DFT results

Compound	Symmetry	Theory	Remark	Formation energy [eV per atom]	measured
Ti3Co3SiGe2	P-62c, No. 190	r2SCAN+rVV10	doubtful: it includes the strain energy of another functional's geometry	-0.63	-
Ru4GeSi3	R3	LDA	-	-0.58	-
In6O	R-3m, No. 166	r2SCAN	-	-0.25	-
SrLaScO4	I4mm, No. 107	PBEsol	-	-3.37	-
TiReS2Se2	Pm, No. 6	TPSS	doubtful: it includes the strain energy of another functional's geometry	-0.66	-
WMoSe2Te2	P3m1, No. 156	optB88-vdW	-	-0.30	-
CaSrSn2O6	Amm2, No. 38	PBEsol	-	-2.22	-
Bi3As	Cm	PET-OMat-S (machine-learned potential)	-	0.02	-
HfN	F-43m	LDA	-	-1.81	HfN (B1, Fm-3m): formation enthalpy = -88.2 kcal/mol, or -1.91 eV/atom (298 K)
Ag2Ga2SSe3	P3m1, No. 156	SevenNet-0 (machine-learned potential)	doubtful: it includes the strain energy of another functional's geometry	-0.09	-
GeSi4C5	R3m, No. 160	PBEsol	-	-0.14	-
Ga6SbPTe4	C2/m, No. 12	PET-MAD-S 1.6 (machine-learned potential)	-	-0.15	-